Simulation summary

compound	symmetry	experiment	theory	result
tetragonal Br4 Fr5 H1	I4/mmm	-	r²SCAN+rVV10	hydrogen 1s occupation number per atom 1.6; barycentre of the filled part of the H 1s band referenced to the valence band edge Ev -0.23 eV; bromine 4p occupation number per atom 5.8; barycentre of the filled part of the Br 4p band referenced to the valence band edge Ev -2.21 eV
tetragonal Ni5 P1 Sb1	P4/mmm	-	r²SCAN	intensity reflection coefficient at 450 nm 47 %; intensity reflection coefficient at 550 nm 50 %; intensity reflection coefficient at 633 nm 56 %; intensity reflection coefficient at 650 nm 57 %
tetragonal zinc manganese oxide (ZnMn2O4)	I4_1/a	ZnMn2O4 (I41/amd): refractive index 2.35 (at 589 nm, middle principal value)	r²SCAN+U shifted to the HSE06 gap	n(0) 2.19; high-frequency dielectric constant 4.79; index of refraction n for 589 nm light 2.33; birefringence Δn at long wavelengths 0.222; birefringence value (Δn) at λ = 589 nm 0.251; direct optical absorption onset E_onset at 1 μm⁻¹ 2.60 eV
triclinic Cl8 Cu2 Te1 Tl1	P-1	-	r²SCAN+rVV10	hole effective mass along [11−1] 0.54 m₀; mh* at 18° from [1−11] 7.5 m₀; mh* at 14° from [011] 17 m₀
Sr2InSnSe5	Cmc21	-	r²SCAN+rVV10	In–Se nearest-neighbor distance 2.53 Å; Sn–Se nearest-neighbor distance 2.65 Å; Sr–Se nearest-neighbor distance 3.14 Å
hexagonal Ca1 Ga1 Rh3 Sn1	P-6m2	-	r²SCAN	formation energy -0.62 eV/atom
orthorhombic Au1 Sn1 Te3 Y1	Pnma	-	r²SCAN+rVV10 shifted to the HSE06 gap	n(0) 3.91; high-frequency dielectric constant 15.3; index of refraction n for 589 nm light 5.07; birefringence Δn at long wavelengths 0.283; birefringence value (Δn) at λ = 589 nm 0.055; direct optical absorption onset E_onset at 1 μm⁻¹ 1.57 eV
tetragonal Ag1 Sn8 Sr2	P4/mmm	-	r²SCAN	width of the hyperbolic region 0.00 eV; mean ε2 over 800–2500 nm (interband only, no Drude term) 71
orthorhombic Cr1 Cu2 S4	Imma	-	r²SCAN	formation energy -0.49 eV/atom
monoclinic Eu1 O14 P5	P2_1/c	-	r²SCAN	effective density of states in the valence band at 300 K 5.1e+20 cm^-3; VB1–VB2 splitting in the spin channel of the VBM 0.00 eV; energy spacing ΔE between the α- and β-spin valence-band tops 0.08 eV
monoclinic Au2 Ni1 O6 Zn1	C2/c	-	r²SCAN+U	site-resolved magnetic moment (Zn) -0.05 Bohr magnetons; site-resolved magnetic moment (Ni) 1.39 Bohr magnetons; site-resolved magnetic moment (Au) -0.12 Bohr magnetons
cubic Ag16 N1 Sr6	Im-3m	-	r²SCAN	formation energy -0.28 eV/atom